Simulation summary

GGA-PBEsol predicts that the (110) surface of B2 FeCo in Pm-3m (4.0 Å film) has a mean nearest-neighbour distance of 2.347 angstrom, a film thickness t from the outermost nuclear positions of 1.994 angstrom and a minimum interatomic distance of 2.347 angstrom.
GGA-PBEsol gives a thin (11-20)-oriented layer of AuAg (approx. thickness 7 Å, Zn instead of the outermost Ag) a mean nearest-neighbour distance of 2.671 angstrom, a vertical height h between the lowest and highest atoms of 5.492 angstrom and a substituent–host NN distance in the slab of 2.627 angstrom.
GGA-PBEsol gives a thin (100)-oriented layer of CoNiCu (~12 Å thick ({0001} of the parent hexagonal lattice), outermost Co replaced by Ir) a mean nearest-neighbour distance of 2.425 angstrom, a vertical height h between the lowest and highest atoms of 10.43 angstrom and a substituent–host NN distance in the slab of 2.476 angstrom.
GGA-PBE predicts that the (100) face of monoclinic HfNb2C3 in C2/m, #12 (14.4-Å-thick slab) has a mean nearest-neighbour distance of 2.205 angstrom, a film thickness t from the outermost nuclear positions of 12.69 angstrom and a minimum interatomic distance of 2.110 angstrom.
GGA-PBEsol gives the (11-20) face of hexagonal TaSiC2 in P6_3mc, #186 (4.8-Å-thick slab) a mean nearest-neighbour distance of 1.877 angstrom, a film thickness t from the outermost nuclear positions of 3.293 angstrom and a minimum interatomic distance of 1.788 angstrom.
PBE+D3(BJ) gives an isolated sheet of CdI2-type HfS2 (2 ML) a mean nearest-neighbour distance of 2.539 angstrom, a vertical height h between the lowest and highest atoms of 8.698 angstrom and a mean interlayer d-spacing of 5.789 angstrom.
GGA-PBEsol predicts that the (11-20) surface of NiAl in R-3m (4.1 Å film) has a mean nearest-neighbour distance of 2.440 angstrom, a film thickness t from the outermost nuclear positions of 2.828 angstrom and a minimum interatomic distance of 2.381 angstrom.
GGA-PBE gives the (110) face of NaCl-type InP (9.8-Å-thick slab) a mean nearest-neighbour distance of 2.684 angstrom, a film thickness t from the outermost nuclear positions of 7.706 angstrom and a minimum interatomic distance of 2.660 angstrom.